DFT results

With harmonic transition-state theory on rev-vdW-DF2, we obtain for the reaction MoBr4* → MoBr3* + Br* on Mo(110) precovered with 3.6 C2H5 per nm² (1.12 nm² cell) (remark: this method missed its lab check on clean surfaces' barriers; an adsorbed state may be short-lived; the saddle has no imaginary mode on a rigid slab; an earlier saddle may be higher; may be too fast, as any rise to the separated fragments isn't counted; further bonds break past the saddle) a log10 k$_{f}$(200 °C) in s⁻¹ of 9.8, a log10 k$_{f}$(300 °C) in s⁻¹ of 10.3 and a log10 k$_{f}$(400 °C) in s⁻¹ of 10.7.
Calculations on the Langmuir–Hinshelwood step ZrCpCl3* + AlI$_{3}$* → ZrCpCl2* + AlClI$_{3}$* on D0_23-type ZrAl$_{3}$(110) with Al termination with harmonic transition-state theory on RPBE//rev-vdW-DF2 (remark: the saddle has no imaginary mode on a rigid slab; the saddle is mainly another motion than the bond's breaking; further bonds break past the saddle) yield a log10 of the forward rate coefficient in s⁻¹ per surface site at 200 °C, for unit coverages of the reactants of 5.0, a log10 of the forward rate coefficient in s⁻¹ per surface site at 300 °C, for unit coverages of the reactants of 6.2, a log10 of the forward rate coefficient in s⁻¹ per surface site at 400 °C, for unit coverages of the reactants of 7.0 and a log₁₀(k_−1/s⁻¹), reverse step, per site with θ = 1 for each reacting adsorbate, T = 300 °C of 8.3.
Calculations on O atom transfer from adsorbed CH$_{3}$N(CH$_{3}$)CH$_{2}$C(CH$_{3}$)O to the Al-terminated Ni$_{2}$Al$_{3}$(10-11) surface, leaving CH$_{3}$CCH$_{2}$N(CH$_{3}$)CH$_{3}$* with harmonic transition-state theory on RPBE//rev-vdW-DF2 (remark: the barrier may be far too high, as the path may not begin at the reactant's lowest pose) yield a log10 k$_{f}$(200 °C) in s⁻¹ of 1.9, a log10 k$_{f}$(300 °C) in s⁻¹ of 3.9, a log10 k$_{f}$(400 °C) in s⁻¹ of 5.4, a log₁₀(k_−1/s⁻¹), reverse step, per site with θ = 1 for each reacting adsorbate, T = 300 °C of -8.6 and a log10 of the reactive sticking probability at 300 °C of -1.9.
Calculations on CH$_{3}$* + SiH* formation from SiHCH$_{3}$* on the (210) plane of HfSi with a terminating Si layer (unit cell edges b < c < a) with harmonic transition-state theory on RPBE//rev-vdW-DF2 yield a log10 k$_{f}$(200 °C) in s⁻¹ of 0.8, a log10 k$_{f}$(300 °C) in s⁻¹ of 3.0, a log10 k$_{f}$(400 °C) in s⁻¹ of 4.5 and a log₁₀(k_−1/s⁻¹), reverse step, per site with θ = 1 for each reacting adsorbate, T = 300 °C of 13.1.
Calculations on the loss of one H atom from adsorbed CH$_{3}$CH$_{2}$OH to the Pt(111) surface, leaving CH$_{2}$CH$_{2}$OH* and H* with harmonic transition-state theory on r2SCAN+rVV10//rev-vdW-DF2 (remark: the same calculation in rev-vdW-DF2 missed its lab check on barriers) yield a log10 k$_{f}$(200 °C) in s⁻¹ of 5.8, a log10 k$_{f}$(300 °C) in s⁻¹ of 6.9, a log10 k$_{f}$(400 °C) in s⁻¹ of 7.6, a log₁₀(k_−1/s⁻¹), reverse step, per site with θ = 1 for each reacting adsorbate, T = 300 °C of 4.6 and a log10 of the reactive sticking probability at 300 °C of -2.1.
Calculations on the reaction H2O* → OH* + H* on Ru(0001) precovered with 1.9 chd per nm² (1.59 nm² cell, chd: 1,3-cyclohexadiene) with harmonic transition-state theory on RPBE//rev-vdW-DF2 yield a log10 k$_{f}$(200 °C) in s⁻¹ of 7.3, a log10 k$_{f}$(300 °C) in s⁻¹ of 8.2, a log10 k$_{f}$(400 °C) in s⁻¹ of 8.9 and a log₁₀(k_−1/s⁻¹), reverse step, per site with θ = 1 for each reacting adsorbate, T = 300 °C of 3.7.
With harmonic transition-state theory on RPBE//rev-vdW-DF2, we obtain for the reaction Sc(N(CH3)2)2* + H* → Sc(N(CH3)2)* + HN(CH3)2* on Sc/Si-terminated ScSi(010) (axes c < a < b) (remark: the saddle is only one stage's, and another may be higher; a lower minimum lies just before the saddle; DFT didn't follow the whole path) a log10 of the forward rate coefficient in s⁻¹ per surface site at 200 °C, for unit coverages of the reactants of 0.5, a log10 of the forward rate coefficient in s⁻¹ per surface site at 300 °C, for unit coverages of the reactants of 3.0 and a log10 of the forward rate coefficient in s⁻¹ per surface site at 400 °C, for unit coverages of the reactants of 4.8.
With harmonic transition-state theory on optB88-vdW//rev-vdW-DF2, we obtain for the reaction Rh(hfac)(CO)2* → Rh(CO)2* + hfac* on Rh(211) precovered with 5.6 O per nm² (1.78 nm² cell, hfac: hexafluoroacetylacetonate) (remark: the same calculation in rev-vdW-DF2 missed its lab check on clean surfaces' barriers; may be too fast, as any rise to the separated fragments isn't counted; DFT didn't follow the whole path) a log10 k$_{f}$(200 °C) in s⁻¹ of 4.4, a log10 k$_{f}$(300 °C) in s⁻¹ of 6.0, a log10 k$_{f}$(400 °C) in s⁻¹ of 7.0 and a log10 γ (reaction probability per gas-phase collision with the surface, no blocking by the layer, 300 °C) of 0.0.